First-principles data

Task: estimate the r²SCAN+rVV10 result for AsH3 on a (2×1)-O overlayer at threefold hollows on W(110), θ_O = 1/2 ML (molecular adsorption, coverage 0.88 nm⁻²) (remark: at best metastable, as a reacted form is lower in r2SCAN+rVV10).
Answer: deformation energy of the surface 0.21 eV, deformation energy of the adsorbate 0.11 eV, interaction energy of the deformed adsorbate and surface -1.24 eV, nonlocal dispersion term of the adsorption energy -0.28 eV, zero-point energy change on adsorption 0.08 eV and highest harmonic wavenumber of the adsorbate 2259 cm-1

Task: estimate the r²SCAN result for a Ga dangling bond (backed by three N) near the interface of SiO2 on the polar faces of Al0.25Ga0.75N (0.6 Å into the Al0.25Ga0.75N from interface 1, the metal face, (0001), of Al0.25Ga0.75N against SiO2, total charge +1, reaction: Ga-H + H on an anion → bare Ga + H2) (remark: one path at one site in one model; the reactants have a lower arrangement; only H's modes are counted, with one too many at the saddle; not checked against measurements).
Answer: zero-point correction to the forward barrier (with hydrogen) -0.102 eV, zero-point correction to the forward barrier (with deuterium) -0.072 eV, zero-point correction to the reverse barrier (with hydrogen) -0.002 eV, zero-point correction to the reverse barrier (with deuterium) -0.001 eV, zero-point correction to the reaction energy (with hydrogen) -0.099 eV and zero-point correction to the reaction energy (with deuterium) -0.070 eV

Q: What does r²SCAN+rVV10//rev-vdW-DF2 give for the sublimation reaction 2 ZnCl2(s) → Zn2Cl4(g) (framework structure, space group I-42d, 2 formula units per primitive cell) (remark: the same calculation in rev-vdW-DF2 missed its lab check on differences between like compounds)?
A: The static sublimation energy (no vibrations) is 216.8 kJ/mol and the sublimation enthalpy at 298 K is 211.9 kJ/mol.

Q: What does rev-vdW-DF2 + harmonic transition-state theory give for inward hydrogen diffusion at WSi2(112) (tetragonal phase, Si-terminated) (the most weakly bound atom of an adsorbed layer of 9.7 H atoms/nm² (8 per cell), with the others left on the surface, from its most stable site on the surface to that up to 2.15 Å deep, no tunneling) (remark: not checked against measurements)?
A: The log10 of the rate constant in s⁻¹ (200 °C) is -4.2, the log10 of the rate constant in s⁻¹ (300 °C) is -1.2 and the log10 of the rate constant in s⁻¹ (400 °C) is 0.9.

Q: What does r²SCAN + Boltzmann transport with a constant mean free path give for insizwaite (Bi2Pt) (relaxed using the r2SCAN functional) (remark: this method missed its lab check; without dispersion, so weakly bound layers or chains may lie too far apart; the mean Hall coefficient's sign depends on the scattering that is assumed; the bands' parts of the mean Hall coefficient nearly cancel, so unequal scattering could change even its sign)?
A: The ordinary weak-field Hall coefficient at 295 K (negative if electron-like) is 5.36 ×10⁻¹⁰ m³/C.

Task: estimate the RPBE//rev-vdW-DF2 result for the reaction RuF* → Ru* + F* on Ru(0001) precovered with 7.9 SiF per nm² (1.02 nm² surface supercell) (remark: this method puts whole depositions too far uphill; the layer rearranges into a lower form than its reference; the layer has a lower arrangement that the search missed; the search may have missed a lower arrangement of the layer).
Answer: reaction energy (each species adsorbed separately) -0.02 eV

Q: What does DFT-LDA give for wurtzite AlN with Zn on 6.25% of the cation sites and W on 2.08% of the cation sites (stress-free, one quasi-random Al44Zn3WN48 cell) (remark: not checked against measurements)?
A: The lattice constant a is 3.106 Å and the lattice constant c is 4.960 Å.

Task: estimate the r²SCAN-D4//ωB97X-D3(BJ) result for the gas-phase dissociative ionization e⁻ + BH(NMe3) → BH + NMe3⁺ + 2 e⁻ (remark: not checked against measurements; a ground state's spin is unsure).
Answer: thermochemical threshold energy at 0 K 8.73 eV

Task: estimate the r²SCAN ΔSCF result for the H_i-V_Zr associate in monoclinic O2Zr (P2_1/c) (charge -3, atom: O with 1 H at 0.99 Å and 2 Zr at 2.09 to 2.18 Å, 1.0 Å from the defect) (remark: such values missed their lab check).
Answer: core-level O 1s binding-energy shift (relative to the same site in the perfect crystal) 0.62 eV, core-level O 1s binding-energy shift (relative to the mean over O's sites in the perfect crystal) 0.39 eV, initial-state part of the O 1s shift (relative to the same site in the perfect crystal) -0.11 eV and final-state (screening) part of the O 1s shift (relative to the same site in the perfect crystal) 0.73 eV

Task: estimate the binary-encounter-Bethe (BEB) theory on Hartree-Fock orbitals with an ωB97M-V threshold result for gaseous Ru(CO)4(CNMe) (name: tetracarbonyl(methyl isocyanide)ruthenium) (remark: not checked against measurements; Hartree-Fock's electronic state may differ from DFT's).
Answer: peak total electron-impact ionization cross section 21.4 Å² and electron energy at the peak of the ionization cross section 88 eV

Task: estimate the scalar-relativistic r²SCAN result for an isolated F⁰–Sb⁰ atom pair (lowest-lying state found, rV(r)/(Z_1Z_2) in atomic units) (remark: not checked against measurements).
Answer: screening function (0.5 Å apart) 0.0692, screening function (0.6 Å apart) 0.0466, screening function (0.7 Å apart) 0.0324, screening function (0.8 Å apart) 0.0232, screening function (0.9 Å apart) 0.0167 and screening function (1 Å apart) 0.0113

Q: What does ωB97M-V//ωB97X-D3(BJ) give for gaseous OsH4 (name: osmium tetrahydride)?
A: The ground-state spin multiplicity is 1.

Q: What does r²SCAN give for a free-standing 0.59 nm diameter [111] nanowire of CoSi (P213) (20 atoms per repeat, as Co10Si10, 300 K, current along the wire, by projection on atomic spheres) (remark: a lower magnetic state may have been missed; magnetic here, unlike the bulk, perhaps spuriously)?
A: The share of the ballistic conductance (on the undercoordinated atoms) is 95.0 %.

Q: What does LAK on r²SCAN geometries give for an In atom (bonded to 5 O; 3.22 Å from the defect) at an O vacancy (charge 0; the missing O was bonded to 2 In and 2 Zn; nearest metals Zn at 1.7 Å, In at 2.0 Å, Zn at 2.3 Å, In at 2.5 Å and In at 3.2 Å) in amorphous 3:1:2 indium-gallium-zinc oxide (remark: such values missed their lab check, which had only other elements; a learned potential made the glass; it may ionize in a larger cell)?
A: The quadrupole coupling C_Q of ¹¹⁵In is -304 MHz.

Q: What does HSE06 on r²SCAN geometries give for a Zn atom (neighbours O at 1.84, 1.86, 2.07 and 2.13 Å; nearest metal Zn at 3.13 Å; 2.41 Å from the defect) at interstitial H (charge +1; as a hydroxyl; nearest metals Zn at 2.4 Å, Zn at 2.5 Å, In at 2.7 Å, Ga at 3.5 Å and In at 3.6 Å) in amorphous InGaZnO4 of low density (5.24 g/cm³) (remark: such values missed their lab check; a learned potential made the glass)?
A: The quadrupole coupling C_Q of ⁶⁷Zn is -35.6 MHz and the field-gradient asymmetry η is 0.41.

Q: What does harmonic transition-state theory on RPBE//rev-vdW-DF2 give for the reaction Al(CH3CH(CH3)O)Cl* → Al(CH3CH(CH3)O)* + Cl* on Al-terminated γ-TiAl(110)?
A: The log10 of the forward rate constant in s⁻¹ (200 °C) is 6.2, the log10 of the forward rate constant in s⁻¹ (300 °C) is 7.5, the log10 of the forward rate constant in s⁻¹ (400 °C) is 8.3 and the log10 of the backward rate constant in s⁻¹ (300 °C, per site at unit coverages) is 12.2.

Q: What does r²SCAN+rVV10 give for the etch step (*O)2SiF2 + CF4(g) → (*O)SiF3 + *OCF3 (CF4 breaking the Si-O back bond; once the site has reacted with 1 HF) on α-cristobalite SiO2(101) surface with 4.9 single silanols/nm² (1.63 nm² supercell)?
A: The computed gap of the thin slab with its surface states (before the step) is 6.62 eV, the computed gap of the thin slab with its surface states (at the transition state) is 2.19 eV and the computed gap of the thin slab with its surface states (with the products adsorbed) is 6.56 eV.

Task: estimate the r²SCAN with HSE06 band edges result for the Ba_C defect in C (Fd-3m) (remark: not converged with the cell's size; an unsure finite-size correction; the host's gap may be too narrow).
Answer: transition level above valence band (+2/+1) 1.48 eV and transition level below conduction band (+2/+1) 3.82 eV

Task: estimate the HSE06 on r²SCAN geometries result for a Zn atom (bonded to 5 O; 3.92 Å from the defect) at an O vacancy holding two H (charge +2; as one H on metal and a hydroxyl; the missing O was bonded to 2 In and 2 Zn; nearest metals In at 2.2 Å, In at 2.6 Å, Zn at 2.7 Å, Zn at 3.0 Å and In at 3.8 Å) in amorphous 2:1:2 indium-gallium-zinc oxide (remark: such values missed their lab check; a learned potential made the glass; the structure isn't a minimum in HSE06).
Answer: quadrupole coupling C_Q of ⁶⁷Zn 25.0 MHz

Task: estimate the HISS result for P substituting for the C atom at a dangling-bond site (three Si back bonds) near the interface between SiO2 and the polar faces of 4H-SiC (0.9 Å from the SiO2/4H-SiC(000-1) C-face interface (interface 2), on the 4H-SiC side) (remark: one site in one model; shallow levels aren't counted).
Answer: stable charge across the gap of 4H-SiC 0.00 e

Task: estimate the a collision-limit estimate on ωB97M(2)//PBE0-D3(BJ) result for the gas-phase reaction SiF3(NEtMe) → SiF3 + NEtMe (remark: not checked against measurements).
Answer: log10 of an upper bound on the high-pressure rate constant in s⁻¹ (200 °C) -29.4, log10 of an upper bound on the high-pressure rate constant in s⁻¹ (300 °C) -20.8 and log10 of an upper bound on the high-pressure rate constant in s⁻¹ (400 °C) -14.9

Q: What does r²SCAN+rVV10 give for one Ar atom in amorphous Si2N2O (at one cell's bottleneck, in a ring of 6 Si, 5 N and 1 O atoms, centred 1.56 Å from the nearest atom of the undisturbed glass, closest contact Ar to O 2.23 Å) (remark: a learned potential made the glass)?
A: The length of the hop over the barrier is 5.8 Å, the largest net move of an atom of the glass in the hop over the barrier is 0.5 Å, the barrier of that single hop from its shallower side (at coarser settings) is 1.97 eV and the barrier of that single hop from its deeper side (at coarser settings) is 5.87 eV.

Task: estimate the r²SCAN result for the (110) antiphase boundary in GaSb (gallium antimonide) (F-43m) (ε_∥ = −2% (biaxial, in-plane, tension positive)).
Answer: expansion normal to the fault 0.015 Å

Q: What does HSE give for the Si_Ge defect in Ge-I (remark: this method missed its lab check)?
A: The only stable charge is 0.00 e.